Computed values

Formula	Symmetry	Functional	Remark	Relative energy E_rel (reference: I41/amd ordering) [meV per atom]
La2BiTe	Pmmm, #47	HSEsol	doubtful: it includes the strain energy of another functional's geometry	0.767
NaBiS2	Cmmm	LAK	doubtful: it includes the strain energy of another functional's geometry	-16.54